First-principles data

1. FrRb3I4 [Cmmm]: DFT-r2SCAN conduction-band effective mass 0.34 mₑ
2. ScInAl2N4 (scandium indium aluminum nitride) [C2/m, #12]: PET-OMat-S+D3(BJ) (machine-learned potential) frequency of the lowest Γ-point optical mode (negative values denote imaginary frequencies) 162.7 1/cm
3. Cd2Zn3S3Se2 [Imm2]: DFT-PBEsol calculated bandgap energy 1.06 eV
4. Ag2CaCl4 (silver calcium chloride) [C2/m, #12]: WC calculated direct gap Eg,dir 2.322 eV